Simulation summary

Calculations on strontium selenite [P2$_1$/c] with r2SCAN+rVV10 yield a density of states effective mass for electrons of 4.8 m₀, an effective density of states for electrons at T = 300 K of 2.6e+20 cm^-3, an energy offset of the second conduction band from the first of 0.00 eV, an effective mass of holes of 5.0 m₀, a hole density-of-states effective mass of 8.6 m₀ and a valence-band effective DOS at 300 K of 6.3e+20 cm^-3. Calculations on C$_{20}$H$_{16}$Br$_2$CuN$_8$O$_8$ [P-1] with r2SCAN+rVV10 yield a density of states effective mass for electrons of 12 m₀, an effective density of states for electrons at T = 300 K of 1e+21 cm^-3, an energy difference from the first conduction band to the next with the same spin of 0.57 eV, a separation between the spin-up and spin-down conduction band minima of 0.59 eV, an effective mass of holes of 5.5 m₀ and a hole density-of-states effective mass of 5.8 m₀. With r2SCAN, we obtain for P$_2$RaZn$_2$ [I4/mmm] a density of states effective mass for electrons of 0.35 m₀, an effective density of states for electrons at T = 300 K of 5.3e+18 cm^-3, an energy offset of the second conduction band from the first of 0.89 eV, an effective mass of holes of 0.47 m₀, a hole density-of-states effective mass of 0.55 m₀ and a valence-band effective DOS at 300 K of 1e+19 cm^-3. Calculations on CdF$_6$K$_2$Sr [P2$_1$/c] with r2SCAN yield a density of states effective mass for electrons of 0.58 m₀, an effective density of states for electrons at T = 300 K of 1.1e+19 cm^-3, an energy offset of the second conduction band from the first of 1.28 eV, an effective mass of holes of 3.4 m₀, a hole density-of-states effective mass of 13 m₀ and a valence-band effective DOS at 300 K of 1.2e+21 cm^-3. Calculations on Ca$_2$O$_6$SbTl$_3$ [C2/m] with r2SCAN yield a density of states effective mass for electrons of 0.37 m₀, an effective density of states for electrons at T = 300 K of 5.7e+18 cm^-3, an energy offset of the second conduction band from the first of 2.66 eV, an effective mass of holes of 1.1 m₀, a hole density-of-states effective mass of 2.4 m₀ and a valence-band effective DOS at 300 K of 9.5e+19 cm^-3. With r2SCAN+rVV10, we obtain for C$_{18}$H$_{12}$Cl$_3$OP [P-1] a density of states effective mass for electrons of 6.9 m₀, an effective density of states for electrons at T = 300 K of 4.6e+20 cm^-3, an energy offset of the second conduction band from the first of 0.01 eV, an effective mass of holes of 7.2 m₀, a hole density-of-states effective mass of 6.4 m₀ and a valence-band effective DOS at 300 K of 4.1e+20 cm^-3. With r2SCAN+U, we obtain for B$_2$O$_6$TiYb$_2$ [C2/m] a density of states effective mass for electrons of 1.2 m₀, an effective density of states for electrons at T = 300 K of 3.3e+19 cm^-3, an energy difference from the first conduction band to the next with the same spin of 0.52 eV, a hole density-of-states effective mass of 44 m₀, a valence-band effective DOS at 300 K of 7.2e+21 cm^-3 and a spacing between the uppermost valence band and the next one of like spin of 0.00 eV. Calculations on Th2N2Te [I4/mmm] with r2SCAN yield a density of states effective mass for electrons of 0.81 m₀, an effective density of states for electrons at T = 300 K of 1.8e+19 cm^-3, an energy offset of the second conduction band from the first of 0.46 eV, an effective mass of holes of 0.51 m₀, a hole density-of-states effective mass of 1.6 m₀ and a valence-band effective DOS at 300 K of 5.1e+19 cm^-3. Calculations on P$_6$SnSr$_7$ [Ibam] with r2SCAN+rVV10 yield a density of states effective mass for electrons of 0.28 m₀, an effective density of states for electrons at T = 300 K of 3.8e+18 cm^-3, an energy offset of the second conduction band from the first of 0.43 eV, an effective mass of holes of 2.4 m₀, a hole density-of-states effective mass of 3.9 m₀ and a valence-band effective DOS at 300 K of 1.9e+20 cm^-3. Calculations on O$_{24}$P$_6$SnTa$_3$ [R3] with r2SCAN yield a density of states effective mass for electrons of 5.1 m₀, an effective density of states for electrons at T = 300 K of 2.9e+20 cm^-3, an energy difference from the first conduction band to the next with the same spin of 0.04 eV, a separation between the spin-up and spin-down conduction band minima of 0.10 eV, an effective mass of holes of 8.9 m₀ and a hole density-of-states effective mass of 8.2 m₀. With r2SCAN+U, we obtain for CsF$_6$KW [P-31c] a density of states effective mass for electrons of 12 m₀, an effective density of states for electrons at T = 300 K of 9.9e+20 cm^-3, an energy difference from the first conduction band to the next with the same spin of 0.00 eV, a separation between the spin-up and spin-down conduction band minima of 0.95 eV, a hole density-of-states effective mass of 24 m₀ and a valence-band effective DOS at 300 K of 2.9e+21 cm^-3. With r2SCAN, we obtain for Bi$_2$Li$_8$O$_{10}$Pd [C2/m] a density of states effective mass for electrons of 0.97 m₀, an effective density of states for electrons at T = 300 K of 2.4e+19 cm^-3, an energy offset of the second conduction band from the first of 0.29 eV, an effective mass of holes of 16 m₀, a hole density-of-states effective mass of 15 m₀ and a valence-band effective DOS at 300 K of 1.5e+21 cm^-3. Calculations on CsNa2P [Pmmn] with r2SCAN+rVV10 yield a density of states effective mass for electrons of 0.18 m₀, an effective density of states for electrons at T = 300 K of 1.9e+18 cm^-3, an energy offset of the second conduction band from the first of 0.55 eV, an effective mass of holes of 1.4 m₀, a hole density-of-states effective mass of 2.3 m₀ and a valence-band effective DOS at 300 K of 8.7e+19 cm^-3. Calculations on BaCl$_4$Li$_2$ [I-42d] with r2SCAN+rVV10 yield a density of states effective mass for electrons of 0.46 m₀, an effective density of states for electrons at T = 300 K of 7.9e+18 cm^-3, an energy offset of the second conduction band from the first of 0.38 eV, an effective mass of holes of 6.3 m₀, a hole density-of-states effective mass of 6.4 m₀ and a valence-band effective DOS at 300 K of 4.1e+20 cm^-3. Calculations on wurtz-stannite AgCd$_2$GaS$_4$ with r2SCAN yield a density of states effective mass for electrons of 0.17 m₀, an effective density of states for electrons at T = 300 K of 1.8e+18 cm^-3, an energy offset of the second conduction band from the first of 1.37 eV, an effective mass of holes of 1.2 m₀, a hole density-of-states effective mass of 1.6 m₀ and a valence-band effective DOS at 300 K of 5e+19 cm^-3. Calculations on C$_{21}$H$_{15}$F$_2$NO [P2$_1$] with r2SCAN+rVV10 yield a density of states effective mass for electrons of 11 m₀, an effective density of states for electrons at T = 300 K of 9.2e+20 cm^-3, an energy offset of the second conduction band from the first of 0.00 eV, an effective mass of holes of 18 m₀, a hole density-of-states effective mass of 12 m₀ and a valence-band effective DOS at 300 K of 1e+21 cm^-3. Calculations on KNa2TlCl6 [R3] with r2SCAN+rVV10 yield a density of states effective mass for electrons of 1.4 m₀, an effective density of states for electrons at T = 300 K of 4e+19 cm^-3, an energy offset of the second conduction band from the first of 3.92 eV, an effective mass of holes of 22 m₀, a hole density-of-states effective mass of 31 m₀ and a valence-band effective DOS at 300 K of 4.3e+21 cm^-3. Calculations on CoI$_2$·2H$_2$O [P-1] with r2SCAN+U+rVV10 yield a density of states effective mass for electrons of 15 m₀, an effective density of states for electrons at T = 300 K of 1.4e+21 cm^-3, an energy difference from the first conduction band to the next with the same spin of 0.28 eV, an effective mass of holes of 0.89 m₀, a hole density-of-states effective mass of 3.9 m₀ and a valence-band effective DOS at 300 K of 2e+20 cm^-3. Calculations on Ag$_2$SrTe$_2$ [P-3m1] with r2SCAN+rVV10 yield a density of states effective mass for electrons of 0.15 m₀, an effective density of states for electrons at T = 300 K of 1.4e+18 cm^-3, an energy offset of the second conduction band from the first of 0.67 eV, an effective mass of holes of 0.49 m₀, a hole density-of-states effective mass of 0.90 m₀ and a valence-band effective DOS at 300 K of 2.1e+19 cm^-3. Calculations on Rb3Ca2H4F3 [Immm] with r2SCAN yield a density of states effective mass for electrons of 1.8 m₀, an effective density of states for electrons at T = 300 K of 6e+19 cm^-3, an energy offset of the second conduction band from the first of 0.10 eV, an effective mass of holes of 4.3 m₀, a hole density-of-states effective mass of 8.0 m₀ and a valence-band effective DOS at 300 K of 5.7e+20 cm^-3. Calculations on F$_6$PdRh [P2$_1$/c] with r2SCAN yield a density of states effective mass for electrons of 10 m₀, an effective density of states for electrons at T = 300 K of 8.4e+20 cm^-3, an energy difference from the first conduction band to the next with the same spin of 0.51 eV, an effective mass of holes of 5.7 m₀, a hole density-of-states effective mass of 8.0 m₀ and a valence-band effective DOS at 300 K of 5.7e+20 cm^-3. With r2SCAN+rVV10, we obtain for tin selenohypodiphosphate [Pc] a density of states effective mass for electrons of 1.5 m₀, an effective density of states for electrons at T = 300 K of 4.6e+19 cm^-3, an energy offset of the second conduction band from the first of 0.19 eV, an effective mass of holes of 0.86 m₀, a hole density-of-states effective mass of 1.8 m₀ and a valence-band effective DOS at 300 K of 6.2e+19 cm^-3. With r2SCAN+rVV10, we obtain for CrMnS$_4$Tl$_2$ [Fddd] a density of states effective mass for electrons of 1.8 m₀, an effective density of states for electrons at T = 300 K of 6e+19 cm^-3, an energy difference from the first conduction band to the next with the same spin of 0.67 eV, an effective mass of holes of 4.6 m₀, a hole density-of-states effective mass of 5.1 m₀ and a valence-band effective DOS at 300 K of 2.8e+20 cm^-3. Calculations on ScZrTaO6 [P42nm] with r2SCAN yield a density of states effective mass for electrons of 5.5 m₀, an effective density of states for electrons at T = 300 K of 3.2e+20 cm^-3, an energy offset of the second conduction band from the first of 0.00 eV, an effective mass of holes of 2.0 m₀, a hole density-of-states effective mass of 2.0 m₀ and a valence-band effective DOS at 300 K of 7.3e+19 cm^-3.